First-principles data

r2SCAN+rVV10 predicts that BrF$_4$·2HF (space group No. 7) has an energy above the ground-state hull of 69 meV atom⁻¹, an atomisation energy per atom of 2.51 eV atom⁻¹ and a theoretical density of 2.90 g cm⁻³.
r2SCAN gives ZrMn$_2$Al$_5$ (space group No. 139) a mean Bader charge on zirconium atoms of 0.81 e, a mean Bader charge on manganese atoms of -0.74 e and a mean Bader charge on aluminum atoms of 0.13 e.
r2SCAN gives HfTi$_2$Mn (space group No. 71) a compression modulus of 140 GPa.
r2SCAN+SOC predicts that SrCu$_3$Ti$_4$O$_{12}$ (space group No. 204) has an orbital moment of Cu for a-axis magnetisation of 0.044 μ_B.
r2SCAN gives Sc$_3$IrGa$_5$ (space group No. 189) a 3d-projected electron count per Sc site in the occupied bands of 1.8, a barycentre of the filled part of the Sc 3d band referenced to the Fermi energy of -1.85 eV, a 5d-projected electron count per Ir site in the occupied bands of 8.1, a barycentre of the filled part of the Ir 5d band referenced to the Fermi energy of -2.72 eV, a 4s-projected electron count per Ga site in the occupied bands of 1.0 and a barycentre of the filled part of the Ga 4s band referenced to the Fermi energy of -6.90 eV.
r2SCAN predicts that Lu$_2$Zn$_{17}$ (space group No. 166) has an unscreened intraband plasma energy of 4.54 eV, a minimum principal-axis bare plasma energy ħω_p,min of 4.46 eV, a lowest-energy plasmon of 12.56 eV, a localised surface plasmon Q factor (−ε$_1$/ε$_2$) for 633 nm light of 0.07, a solar absorptance α$_s$ (opaque) of 34 % and a luminous transmittance of a 10 nm thick film of 14 %.
r2SCAN predicts that Zr2WSi2 (space group P4/mbm) has a plasma energy of 2.48 eV, a √⟨v_F²⟩ of 3.84 ×10⁵ m/s, an electrical resistivity times electron MFP of 32.9 ×10⁻¹⁶ Ω m², a minimum plasma frequency of 2.39 eV, a highest plasma frequency ω$_p$ in any direction of 2.52 eV and a ρ$_{0λ}$ along the best axis of 31.7 ×10⁻¹⁶ Ω m².
r2SCAN predicts that TlMnNpS$_4$ (space group No. 11) has a Tl 6s partial density of states at the Fermi level per eV per Tl atom of 0.019, a Tl 6p partial density of states at the Fermi level per eV per Tl atom of 0.017, a Mn 3d partial density of states at the Fermi level per eV per Mn atom of 0.14, a Np 6d partial density of states at the Fermi level per eV per Np atom of 0.038, a Np 5f partial density of states at the Fermi level per eV per Np atom of 0.43 and a S 3p partial density of states at the Fermi level per eV per S atom of 0.11.
r2SCAN gives Pd$_5$PbSb (space group No. 123) an imaginary part of the dielectric constant due to interband transitions at 0.5 eV of 48, an imaginary part of the dielectric constant due to interband transitions at 0.75 eV of 46, an imaginary part of the dielectric constant due to interband transitions at 1 eV of 44, an imaginary part of the dielectric constant due to interband transitions at 1.25 eV of 31, an imaginary part of the dielectric constant due to interband transitions at 1.5 eV of 36 and an imaginary part of the dielectric constant due to interband transitions at 2 eV of 21.
r2SCAN predicts that Ba$_4$SrAu$_4$ (space group No. 12) has a real part of the dielectric function at 633 nm of -9.3 and an imaginary relative permittivity (2nk) at 633 nm of 9.1.
r2SCAN+rVV10 gives Cr$_2$ZrTe$_4$ (space group No. 12) a V$_{zz}$(Cr) of 0.39 ×10²¹ V/m², an asymmetry parameter η of the Cr EFG tensor of 0.46, a modulus of the chromium nuclear quadrupole coupling e²Qq/h of 1.41 MHz, a frequency of the uppermost Cr NQR line of 0.729 MHz, a V$_{zz}$(Zr) of 2.50 ×10²¹ V/m² and an asymmetry parameter η of the Zr EFG tensor of 0.23.
r2SCAN predicts that Y$_2$RhIrSi$_2$ (space group No. 26) has a ratio of absorption cross-section to particle volume for a small sphere suspended in water at wavelengths of 400 to 700 nm of 14 μm²/μm³ and a ratio of absorption cross-section to particle volume for a small sphere suspended in water at wavelengths of 700 to 1350 nm of 6.1 μm²/μm³.